Computed values

With PET-MAD-S 1.6+D3(BJ) (machine-learned potential), we obtain for cubic cadmium bromide [Fm-3m] a ΔH_f of -0.93 eV per atom. Experimentally, CdBr2 (R-3m) has a formation enthalpy of -75.8 kcal/mol (298 K).

With PET-OMAD-S (machine-learned potential), we obtain for Y2Si3 [Fdd2] a ΔH_f of -0.72 eV per atom.

With GAM, we obtain for rhombohedral BeMg3TeS3 [R3m] a ΔH_f of -0.66 eV per atom.

With r2SCAN meta-GGA, we obtain for Ba2NiSbO6 [Fm-3m] a ΔH_f of -2.07 eV per atom.

Calculations on N3Cl [Cmc21] with rVV10 yield a ΔH_f of 0.67 eV per atom.

Calculations on trigonal Ti2Sn3S4Se6 [P3m1] with rev-vdW-DF2 yield a ΔH_f of -0.69 eV per atom.

Calculations on tetragonal Ti2PtNiCu2Al2 [P-4m2] with SevenNet-0 (machine-learned potential) yield a ΔH_f of -0.61 eV per atom.

With r2SCAN meta-GGA, we obtain for tetragonal HfNbO4 [I41md] (remark: doubtful: two programs disagree under PBEsol) a ΔH_f of -3.19 eV per atom.

With DFT (PBEsol), we obtain for monoclinic Rb5TlC2O6F2 [Pm] a ΔH_f of -1.88 eV per atom.

With AM05, we obtain for TiAu4Zn3 [P4/mmm] a ΔH_f of -0.31 eV per atom.

With r2SCAN meta-GGA, we obtain for monoclinic Cs2ScAlTe4 [C2] a ΔH_f of -1.23 eV per atom.

Calculations on monoclinic NbCu [P2/m] with PET-OMat-S (machine-learned potential) yield a ΔH_f of 0.09 eV per atom.

With DFT-LDA, we obtain for Sc6B2InSn [Fm-3m] a ΔH_f of -0.55 eV per atom.

Calculations on tetragonal CaCu2SiO4 [I-42m] with HSE06 hybrid DFT (remark: doubtful: it relaxed to a cell whose proportions differ from the given one's by over 8%) yield a ΔH_f of -1.98 eV per atom.

Calculations on monoclinic LaY2Cu3O6 [C2/m] with MACE-MPA-0+D3(BJ) (machine-learned potential) yield a ΔH_f of -2.47 eV per atom.

Calculations on cubic ScAuZnAl [F-43m] with PET-OMAD-S (machine-learned potential) yield a ΔH_f of -0.56 eV per atom.

Calculations on hexagonal BaAu5 [P6/mmm] with DFT (PBEsol) yield a ΔH_f of -0.44 eV per atom.

With MACE-MPA-0 (machine-learned potential), we obtain for rhombohedral Sr2IrCu [R3m] a ΔH_f of -0.19 eV per atom.

Calculations on tetragonal SrAu5Zn [I-4m2] with DFT (PBEsol) yield a ΔH_f of -0.41 eV per atom.

With PET-OMAD-S+D3(BJ) (machine-learned potential), we obtain for tetragonal In2GaAl3P6 [P-4m2] a ΔH_f of -0.36 eV per atom.

Calculations on monoclinic Ba2SrIn2As2P2 [Cm] with SOGGA yield a ΔH_f of -0.80 eV per atom.

With HSE06 hybrid DFT, we obtain for orthorhombic Cd2Mg2S3Se [Amm2] (remark: doubtful: it includes the strain energy of another functional's geometry) a ΔH_f of -1.12 eV per atom.

With PET-OMat-S (machine-learned potential), we obtain for orthorhombic TaTiMo2 [Cmmm] a ΔH_f of -0.07 eV per atom.

Calculations on hexagonal ScTiSnN [P-6m2] with HSE06 hybrid DFT (remark: doubtful: it includes the strain energy of another functional's geometry) yield a ΔH_f of -1.23 eV per atom.

With PET-OMAD-S (machine-learned potential), we obtain for orthorhombic TiCuAl [Immm] a ΔH_f of -0.28 eV per atom.

With r2SCAN meta-GGA, we obtain for tetragonal Mg2Rh2P [P4/mbm] a ΔH_f of -0.66 eV per atom.

Calculations on orthorhombic ZrV2C2 [Immm] with PET-MAD-S 1.6 (machine-learned potential) yield a ΔH_f of -0.75 eV per atom.

With DFT (PBEsol), we obtain for tetragonal MgNa2SiSe4 [I-42m] a ΔH_f of -0.86 eV per atom.

With PET-OMat-S (machine-learned potential), we obtain for trigonal RuNi [P-3m1] a ΔH_f of 0.11 eV per atom.

Calculations on trigonal Sn6SSe4Te [P3m1] with r2SCAN meta-GGA yield a ΔH_f of -0.38 eV per atom.

Calculations on tetragonal Li2InGaTe4 [I-42m] with MACE-MPA-0 (machine-learned potential) yield a ΔH_f of -0.64 eV per atom.

Calculations on BaIrH6 [R-3m] with SevenNet-0 (machine-learned potential) yield a ΔH_f of -0.40 eV per atom.